{"formula": "Ca₃TeC₃", "sg": "#187", "xc": "rSCAN", "volume per atom [Å^3/atom]": 20.5}